Compound	Space group	System	Functional	Remark	IP [eV]
Mg4ZnO5	C2/m, monoclinic	(100) facet, 12.9 Å film	r2SCAN	-	4.43
Bi2Sb2SeS5	-	sheet	revPBE+D3(BJ)	doubtful	5.98
β-trigermanium tetranitride	P6_3/m, hexagonal	(0001) facet, 4.6 Å film	PBE0@PBE	-	7.30
Ba2PbAs2	Cmc2_1, orthorhombic	(100) facet, 8.9 Å film	PBEsol	-	3.10